Compound & Symmetry & Case & Method & Result & experimental value \\
\hline
GaAlO$_3$ & No. 160 & ε$_{biax}$ = +0.5% in the (0001) plane & rev-vdW-DF2 & lattice parameter a 3.044 Å; c-axis lattice parameter 19.23 Å; mass per unit volume 4.672 g/cm³; mean nearest-neighbour (NN) spacing 1.865 Å; smallest first-neighbour distance of aluminum 1.905 Å; maximum distance from Al to its first-shell neighbors 2.094 Å & - \\
rock-salt CsH & - & - & PBEsol & lattice parameter a 6.262 Å; mass per unit volume 3.623 g/cm³; mean nearest-neighbour (NN) spacing 3.131 Å; mean separation ⟨d⟩ between cesium and its 6 closest neighbors 3.131 Å & a = 6.39 Å (rock salt), density = 3.42 g/cm³ (cubic, 298 K) \\
stishovite (SiO$_2$) & No. 136 & - & PBEsol & lattice parameter a 4.196 Å; c-axis lattice parameter 2.679 Å; mass per unit volume 4.230 g/cm³; mean nearest-neighbour (NN) spacing 1.766 Å & a = 4.18, c = 2.667 Å (stishovite), density = 4.29 g/cm³ (stishovite (rutile structure), 298 K) \\
NiSi2 & Fm-3m & at 5 GPa & PBEsol & lattice parameter a 5.338 Å; mass per unit volume 5.016 g/cm³; mean nearest-neighbour (NN) spacing 2.311 Å; smallest first-neighbour distance of silicon 2.311 Å; maximum distance from Si to its first-shell neighbors 2.311 Å; relative volume change -2.855 % & NiSi2 (Fm-3m) at ambient pressure: a = 5.407 Å (bulk); NiSi2 (cubic, Fm-3m) at ambient pressure: density = 4.83 g/cm³ (298 K) \\
rock-salt SrSe & No. 225 & at a pressure of 2 GPa & PBEsol & lattice parameter a 6.107 Å; mass per unit volume 4.858 g/cm³; mean nearest-neighbour (NN) spacing 3.054 Å; smallest first-neighbour distance of selenium 3.054 Å; maximum distance from Se to its first-shell neighbors 3.054 Å; relative volume change -3.966 % & SrSe (Fm-3m) at ambient pressure: density = 4.54 g/cm³; SrSe (rock-salt (B1), Fm-3m) at ambient pressure: a = 6.234 Å \\
ZnO & No. 216 & - & PBEsol & lattice parameter a 4.551 Å; mass per unit volume 5.736 g/cm³; mean nearest-neighbour (NN) spacing 1.971 Å; smallest first-neighbour distance of zinc 1.971 Å; maximum distance from Zn to its first-shell neighbors 1.971 Å & a = 4.47 Å (zinc-blende); ZnO (zincite, P63mc): density = 5.6 g/cm³ (synthetic) \\
Li & Im-3m & started as bcc & PBEsol & lattice parameter a 3.426 Å; mass per unit volume 0.573 g/cm³; mean nearest-neighbour (NN) spacing 2.967 Å; minimum nearest-neighbour distance for Li 2.967 Å & a = 3.51 Å (bcc, 298 K), density = 0.534 g/cm³ (at STP) \\
GaAlN$_2$ & No. 166 & under uniaxial strain of -0.8% in the [0001] direction & PBEsol & lattice parameter a 2.927 Å; c-axis lattice parameter 14.21 Å; mass per unit volume 5.892 g/cm³; mean nearest-neighbour (NN) spacing 2.050 Å; smallest first-neighbour distance of nitrogen 2.036 Å; maximum distance from N to its first-shell neighbors 2.092 Å & - \\
SrGaGeH & P3m1 & - & PBEsol & lattice parameter a 4.199 Å; c-axis lattice parameter 4.869 Å; mass per unit volume 5.159 g/cm³; mean separation ⟨d⟩ between germanium and its 3 closest neighbors 2.493 Å & - \\
rock-salt SrTe & Fm-3m & at 4 GPa & PBEsol & lattice parameter a 6.414 Å; mass per unit volume 5.418 g/cm³; mean nearest-neighbour (NN) spacing 3.207 Å; smallest first-neighbour distance of strontium 3.207 Å; maximum distance from Sr to its first-shell neighbors 3.207 Å; relative volume change -8.810 % & SrTe (rock salt, Fm-3m) at ambient pressure: a = 6.65 Å; SrTe (rock-salt, Fm-3m) at ambient pressure: density = 4.83 g/cm³ \\
β-LiAl & - & under uniaxial strain of -3% in the [111] direction & PBEsol & lattice parameter a 6.269 Å; mass per unit volume 1.830 g/cm³; mean nearest-neighbour (NN) spacing 2.648 Å; smallest first-neighbour distance of lithium 2.636 Å; maximum distance from Li to its first-shell neighbors 2.741 Å; avg. transverse strain ε$_T$ 0.291 % & unstrained LiAl (δ (B32), Fd-3m): a = 6.38 Å; unstrained LiAl (δ, cubic, Fd-3m): density = 1.725 g/cm³ \\
B1 SrO & - & at a pressure of 3 GPa & PBEsol & lattice parameter a 5.083 Å; mass per unit volume 5.240 g/cm³; mean nearest-neighbour (NN) spacing 2.542 Å; smallest first-neighbour distance of oxygen 2.542 Å; maximum distance from O to its first-shell neighbors 2.542 Å; relative volume change -2.942 % & SrO (Fm-3m) at ambient pressure: density = 5.04 g/cm³; SrO (rocksalt, Fm-3m) at ambient pressure: a = 5.16 Å (298 K) \\